## Mg<sub>3</sub>V<sub>2</sub>O<sub>8</sub> (magnesium vanadium oxide) (R-3m)
revM11 results
theoretical smallest direct gap: 10.96 eV
measured: Mg3V2O8 (Cmce): optical gap 3.85 eV (fundamental absorption boundary, optical absorption)

## KLiO (potassium lithium oxide) (Cmce), applied [100]–[010] shear of +2.25%
GW (G₀W₀@PBEsol) results
theoretical smallest direct gap: 4.606 eV